Simulation summary

- antifluorite Na₂Te: GLLB-SC calculated minimum direct band gap 4.553 eV